Simulation summary

## θ-Al2O3 (space group C2/m), vacancy of Al, charge -1, spin 1, on the Al site with 4 O at a mean 1.77 Å, about C2h symmetry, nucleus: O with 2 Al at 1.89 Å, with the most spin, mean of 2 alike
hybrid DFT (HSE06) results
site-projected net spin of p character (PAW sphere): 0.711 electrons

## complexation of aqueous [TaO(OH)3(H2O)2] by H2O2 to form [Ta(O2)(OH)3(H2O)2] with loss of H2O, ligand, in any protonation state: peroxide
ωB97M-V/SMD//B3LYP-D4 with no outer waters results
remark: not checked against measurements, and ωB97M-V/SMD's mean absolute error on binding constants is 8.1 log units
log Keq at 25 °C: 6.3
standard reaction free energy ΔG° at 25 °C: -35.8 kJ mol⁻¹

## polar orthorhombic (Pca21) Hf0.5Zr0.5O2 with La on 3.12% of the cation sites, Y on 3.12% of the cation sites and compensating vacancies on 1.56% of the O sites, stress-free, one quasi-random Hf15Zr15LaYO63 cell, single domain, axis 1 the long one and 3 along the polarization as counted from fluorite
r2SCAN+rVV10 results
remark: not checked against measurements
piezoelectric charge constant d33: -2.8 pm/V
piezoelectric charge constant d31: -1.7 pm/V
piezoelectric charge constant d32: -3.2 pm/V
piezoelectric charge constant d15: -2.5 pm/V
piezoelectric charge constant d24: 7.1 pm/V
substrate-clamped piezoelectric response d33,f along c: -4.35 pm/V

## isolated system of one neutral helium atom and one neutral manganese atom, lowest state identified, negative values mean the manganese end is negative
scalar-relativistic r2SCAN results
net electric dipole at a pair distance of 3.25 Å: -0.31 D

## an extra Ni atom in amorphous Al2O3, charge +1, Fermi level at mid-gap, mean over cells' lowest sites
DFT (r2SCAN) results
remark: not checked against measurements; a learned potential made the glass; the glass settled further in some cells
insertion energy relative to bulk Ni: 1.52 eV
solution energy (atomic Ni reference): -3.07 eV

## an isolated pair of neutral Be and Ca atoms, lowest electronic state found, relative to the separate atoms
scalar-relativistic ωB97M-V results
remark: not checked against measurements
interaction energy at a separation of 0.07 Å: 10276.0 eV
interaction energy at a separation of 0.1 Å: 6096.6 eV
interaction energy at a separation of 0.125 Å: 4302.7 eV
interaction energy at a separation of 0.15 Å: 3199.5 eV
interaction energy at a separation of 0.2 Å: 1948.8 eV
interaction energy at a separation of 0.25 Å: 1267.7 eV

## amorphous SiOCN (hydrogen content 11 at.%, cell composition Si40O40N18C10H14), reaction Si-C + H2O → Si-OH + H-C of one molecule with one Si-C bond, attack on one representative Si center with 2 O, 1 N and 1 C neighbors, breaking its 1.86 Å bond to C with 2 H and 2 Si neighbors at 109°, 110° and 112° to that bond
rev-vdW-DF2 on r2SCAN+rVV10 geometries results
remark: the same calculation in r2SCAN+rVV10 missed its lab check on reaction energies; the glass is a bond-switching model
reaction energy ΔE referenced to the isolated molecule and the bare glass, negative if favorable: -0.20 eV

## germanium, Se_Ge, μi = μi(pure element) for every species
rev-vdW-DF2 with HSE06 band edges results
remark: an unsure finite-size correction; not checked against measurements
ΔHf (EF = E_VBM + Eg/2): 1.26 eV
ground-state defect charge for EF − EV = Eg/2: 1 e

## OH-terminated amorphous HfO2 (6.7 OH nm⁻²), N atom (bonded to 3 H, and to Hf of the surface) of intact adsorbed NH3, adsorbed at a surface density of 0.84 × 10¹⁴ per cm²
HSE06 ΔSCF on r2SCAN+rVV10 geometries results
remark: not checked against measurements; one small patch, and a learned potential made the glass
N 1s XPS peak shift in binding energy, referenced to N with 3 bonded H neighbours in NH3 vapour: -0.29 eV

## reaction NiCp2(g) + SiH3N(CH3)2(g) → NiSi(s) + 2 CpH(g) + CH3NCH2(g) + H2(g)
r2SCAN+rVV10//rev-vdW-DF2 results
remark: this method missed its lab check, putting depositions too far uphill
reaction energy from total electronic energies: -0.05 eV
Gibbs free energy of reaction at 200 °C and 1 bar partial pressure of each gas: -1.40 eV
Gibbs free energy of reaction at 300 °C and 1 bar partial pressure of each gas: -1.65 eV
Gibbs free energy of reaction at 400 °C and 1 bar partial pressure of each gas: -1.91 eV

## bare W(110) surface, reaction C6H6N* + H2O → aniline + OH* at a full inhibitor layer of aniline (bound by aniline → C6H6N* + ½ H2; 2.0 per nm²), 1.48 nm² supercell, gas pressure 10 Pa
transition-state theory on optB88-vdW//r2SCAN+rVV10 results
remark: r2SCAN+rVV10 missed its lab check on layers' densities and losses; a higher saddle may lie on the way; includes a rearrangement of the surface; the saddle covers only part of the step; the top comes before the co-reactant splits
Ea(from adsorbed state, 250 °C) in the Arrhenius rate law: 0.63 eV
common logarithm of the forward reaction rate coefficient (per second, from the adsorbed state) at 250 °C: 9.4

## a-Si3N4 surface bearing 4.3 NH2 groups and 4.3 NH groups per nm², reaction Mo(PhEt)2 → Mo(PhEt)* + PhEt (Mo(PhEt)2 = bis(ethylbenzene)molybdenum) at a full inhibitor layer of acetic acid (bound by AcOH + NH2* → C2H3O2* + NH3; 4.3 per nm²), less one molecule per cell,, 1.16 nm² supercell, gas pressure 10 Pa
transition-state theory on r2SCAN+rVV10 results
remark: not checked against measurements; from a constrained structure, not a true saddle; its edge-sharing tetrahedra may be unusually reactive; one patch of a glass that a learned potential made; other bonds change too; the slab has a lower form; the true top may be higher; with estimated vibrations
log₁₀ of the net reaction rate per surface site (s⁻¹) at 150 °C, side reactions ignored: -15.6
log₁₀ of the net reaction rate per surface site (s⁻¹) at 250 °C, side reactions ignored: -13.3
log₁₀ of the net reaction rate per surface site (s⁻¹) at 350 °C, side reactions ignored: -11.7

## V_O near the a-Al2O3/a-InGa3Zn2O8 interface, 2.0 Å into the amorphous Al2O3 from interface 1, total charge +1, reaction: H in the O vacancy → the vacancy + H on a nearby anion
HISS + transition-state theory with a kT/h prefactor results
remark: one path at one site in one model; not checked against measurements
log₁₀ of the forward reaction rate (s⁻¹) including zero-point energy at 125 °C: -20.7
log₁₀ of the forward reaction rate (s⁻¹) including zero-point energy at 400 °C: -6.7

## the reaction CNH* → CN* + H* on Si-terminated TiSi(210) (axes b < c < a)
optB88-vdW//rev-vdW-DF2 results
remark: not checked against measurements
ΔEr (each adsorbed species calculated separately): -0.04 eV

## one Re atom on free-standing monolayer h-BN with a V_B + 3 O complex (single B vacancy, 3 rim atoms replaced by O)
HSE06+rVV10 on r2SCAN+rVV10 geometries results
remark: not checked against measurements; the top is a crossing of two electronic states; assumes that the spin changes freely
out-of-plane migration barrier through the layer, starting at the deepest site: 1.96 eV

## gaseous Fe(triaz)3, triaz: 1,3-diisopropyltriazenido
PBE0-D3(BJ) results
remark: a ground state's spin is unsure
energy of the sextet relative to the doublet: -1.6 kJ/mol
energy of the quartet relative to the doublet: 30.2 kJ/mol